DFT results

[r2SCAN meta-GGA] GaAlRu4La4 in C2: minimum first-shell distance around Ru = 2.578 Å, maximum first-shell bond length around ruthenium = 3.234 Å
[r2SCAN+D3(BJ)] RuO4 in C2/c: minimum first-shell distance around Ru = 1.688 Å, maximum first-shell bond length around ruthenium = 1.689 Å